DFT results

interstitial N at the coincidence interface of tetragonal MoSi2(110) with Ti(0001), one solute atom per 0.71 nm², with Ti strained 2.8% and 2.5% to fit a 4:9 surface-cell match at 0.1° rotation by RPBE (remark: not checked against measurements; an idealized interface, with no sites tried inside the Ti) => interstitial segregation energy from bulk MoSi2 at the lowest-energy segregation site (negative if exothermic) -5.10 eV
WF6 adsorbed on the clean Ru(0001) surface, not dissociated, surface concentration 0.99E14 cm-2 by r2SCAN+rVV10 (remark: this method missed its lab check) => adsorption energy (negative if bound) -1.29 eV
free pair of neutral aluminum and niobium atoms, pair energy minus the sum of the isolated-atom energies, lowest state found by scalar-relativistic LDA (remark: not checked against measurements) => interatomic potential at 0.2 Å 9890.4 eV, interatomic potential at 0.25 Å 6077.6 eV, interatomic potential at 0.3 Å 3955.8 eV, interatomic potential at 0.35 Å 2717.6 eV, interatomic potential at 0.4 Å 1952.5 eV, interatomic potential at 0.45 Å 1436.3 eV
ethylenediamine-mediated aqueous Si–N bond hydrolysis in the Si(NH2)2F-NHSiH3 cluster model of SiN_x, associative pathway, second alternative to the lowest one located, 3 additional explicit waters, etchant concentration 1 mol/L by ωB97M-V/SMD//B3LYP-D4 (remark: this method missed its lab check; ωB97M-V's Si-N barriers are far below those from measured etch rates) => ΔG‡ at 25 °C (maximum rise in G from the reactants or any prior minimum) 59.2 kJ/mol